Computed values

When Cr$_{2}$CuNiO$_{8}$ (space group P$\bar{1}$, triclinic) is calculated with HSE, the band gap narrowing due to parallel spin alignment (HSE06) is 0.24 eV and the E$_{g}$ (HSE06, FM) is 2.61 eV.